* monoclinic PdPtCo2O4 (#10), +0.75% biaxial strain in the (010) plane: GGA-PBE E_strain 1.609 meV atom⁻¹, ⟨σ∥⟩ (tension positive) 3.437 GPa
* MnS2 (Pnnm), +1.5% uniaxial strain along [100]: AM05 (remark: doubtful) density of states within about 0.2 eV of the Fermi energy 0.277 states/eV per atom
* MnPt2Co (P3m1): GGA-PBEsol (remark: not the ground state; doubtful) density of states within about 0.2 eV of the Fermi energy 1.176 states/eV per atom, spin polarization near EF 11.18 %
* zinc-blende BeSe (F-43m): r²SCAN+D4 Hill-averaged Poisson ratio 0.216, longitudinal acoustic velocity (polycrystalline average) 6.075 km s⁻¹, transverse acoustic velocity vT in polycrystalline form 3.655 km s⁻¹, ΘD (elastic) 467.4 K
* trigonal CuBiNF (#156): WC cell volume per atom 17.0 Å³/atom
* hexagonal ordered Si0.5Ge0.5 (#194): rVV10 density of states within about 0.2 eV of the Fermi energy 0.370 states/eV per atom
* Sc2SeTe2, sheet: GGA-PBE IP 5.28 eV
* rhombohedral Mg2AsI (#160), +3% uniaxial strain along [11-20]: MACE-MPA-0 (machine-learned potential) (remark: without LO-TO splitting) ω_max(Γ) 320 cm^-1
* HfMoSeTe3 (P3m1), +2% biaxial strain in the (0001) plane, other dimensions held: GGA-PBE calculated energy gap 0.00 eV
* cubic CsRbCd2F6 (#225), -2% uniaxial strain along [111]: RPBE calculated lowest direct bandgap 3.368 eV
* monoclinic TaSbO5 (#6), +3.6% uniaxial strain along [010]: GGA-PBEsol stress along the uniaxial loading direction (positive for tension) 18.01 GPa
* tetragonal PbTi2SnO6 (#123), at 3 GPa: GGA-PBEsol calculated energy gap 1.17 eV
* tetragonal ordered Hf0.5Ti0.5N (#123): GGA-PBE lowest optical phonon frequency at Γ (imaginary shown as negative) 204.6 cm^-1
* trigonal Zn3SSeTe (#156): PW91 conduction-band effective mass 0.09 m₀
* rhombohedral HfTi2Cr2N5 (#160): r2SCAN meta-GGA (remark: doubtful: it includes the strain energy of another functional's geometry) E_form -1.48 eV atom⁻¹
* Rb4Cl3Br (Pmmm): MACE-MPA-0 (machine-learned potential) incompressibility 15 GPa
* cubic ScSn2 (#227): RPBE (remark: doubtful: it includes the strain energy of another functional's geometry) E_form 0.05 eV atom⁻¹
* orthorhombic HfMoSi4 (#22): GGA-PBEsol cell volume per atom 14.5 Å³/atom
* orthorhombic FeB (#62), -3% uniaxial strain along [100]: GGA-PBEsol longest Fe bond length in the first coordination shell 2.121 Å, mean transverse strain ε_trans 1.142 %
* tetragonal AlNbO4 (#115): GGA-PBE (remark: doubtful) conduction-band effective mass 0.72 m₀
* cubic ThSi2 (#225): r2SCAN meta-GGA density of states within about 0.2 eV of the Fermi energy 0.704 states/eV per atom, ΔE relative to I41/amd 855.3 meV atom⁻¹
* orthorhombic BaCaTi2O6 (#25): MACE-MPA-0 (machine-learned potential) E_form -3.24 eV atom⁻¹
* monoclinic Fe2CoNiB4 (#6): PET-OMat-S (machine-learned potential) cell volume per atom 7.9 Å³/atom
* hexagonal InGa2P3 (#186): SevenNet-l3i5+D3(BJ) (machine-learned potential) E_form -0.29 eV atom⁻¹